Crystal, Symmetry, Case, Functional, Remark, Result, measured
In8Te3Se2S3, Cm, "In_Te[0] center (site 1 of 3), 48-atom simulation cell", HSE12s, -, DOS within ~0.4 eV of EF 0.276 states/eV per atom, -
Sr4CaCdAl14, I-42m, -, DFT-r2SCAN, -, DOS within ~0.4 eV of EF 0.311 states/eV per atom; alloy formation enthalpy from the P-4m2 parent compounds Sr2CaAl7 and Sr2CdAl7 12.07 meV/atom, -
Cd6SSe4Te, Cm, "V_Cd[0] center (site 2 of 6), 36-atom cell, chemical potentials of the pure elements", DFT-HSE06, doubtful: it includes the strain energy of another functional's geometry, ΔEf 4.2 eV, -
MnBSi, P21/m, -, DFT-PBEsol, -, DOS within ~0.2 eV of EF 0.177 states/eV per atom, -
Ti3MoPt, Cmcm, -, PET-MAD-S 1.6 (machine-learned potential), -, average volume per atom 16 A^3/atom, -
Sr4BiTe2Br, I4/mmm, -, DFT-r2SCAN, doubtful, electron band mass 0.37 m_e, -
MgZn3SeTe3, Cm, "Mg_Zn[0] center (next to 1 Se and 3 Te), 32-atom cell, chemical potentials of the pure elements", DFT (LDA), doubtful: it includes the strain energy of another functional's geometry, ΔEf -0.9 eV, -
magnesium sulphate, F-43m, -, DFT-r2SCAN, -, strong optical absorption onset E_onset at 10 μm⁻¹ 8.906 eV; R(589 nm) 2.494 %; 589 nm refractive index 1.375; extinction coefficient at 589 nm 0.000; 193 nm refractive index 1.476; extinction coefficient at 193 nm 0.000, "MgSO4 (phase not stated): refractive index 1.58 (powder, filler pigment)"
CrPd4, I4/m, "(001) surface, 5.8 Å film", MS1, not the ground state, net magnetic moment μ 0.7 Bohr magnetons per atom, -
Mn2AuC, R-3m, "(11-20) surface, 7.2 Å film", DFT-r2SCAN, doubtful, surface energy per unit area 1.8 J/m2, -
FePt4 (110), I4/m, 8.7 Å thick layer, DFT-r2SCAN, -, surface energy per unit area 2.2 J/m2, -
Cd5HgSe4Te2, Cm, "As_Te center (next to 3 Cd and 1 Hg), substitution level 1/6", DFT-r2SCAN, -, a 16.46 Å; b 4.379 Å; lattice parameter c 10.57 Å; average of the 4 shortest interatomic distances from the doping site 2.583 Å; relative variation of the volume per atom -1.440 %, -